GdIr<sub>2</sub>Ga<sub>2</sub> [I4/mmm, No. 139], uniaxial strain ε = -2% along [001] | GGA-PBEsol | frequency of the lowest Γ-point optical mode (negative values denote imaginary frequencies) 82.37 cm-1
Zr4Al [I4/m] | EAM (force field) | C44 39.90 GPa | ν<sub>VRH</sub> 0.384 | speed of sound (longitudinal, polycrystalline) 4.465 km s⁻¹ | polycrystalline shear wave velocity 1.935 km s⁻¹ | θ<sub>D</sub>^el 230.3 K